Within optB88-vdW//rev-vdW-DF2, the reaction WH2Cp2* + H* → WH2(Cp)* + CpH* on W(110) (remark: this method puts whole depositions too far uphill) is found to have a reaction energy (each species adsorbed separately) of 0.25 eV.
Within HSE06-D3(BJ)//r2SCAN+rVV10, the reaction O-[C6H11]* + MoCl5 → O-MoCl4* + [C6H11]Cl at a full inhibitor layer of 3-hexyne (bound by hexyne + H* → C6H11*; 2.7 per nm²), less one molecule per cell, on amorphous MoO3 slab with a surface OH density of 4.1 per nm², modeling the native oxide on molybdenum (1.46 nm² supercell) (remark: not checked against measurements; a structure isn't fully relaxed; one patch of a glass that a learned potential made) is found to have a reaction energy (from the separated reactants to the adsorbed products) of 0.04 eV.